Simulation summary

formula, space group, system, theory, volume [Å³/atom]
Pb2SnS3, Pmmn, -1% (001) biaxial strain, LDA, 24.3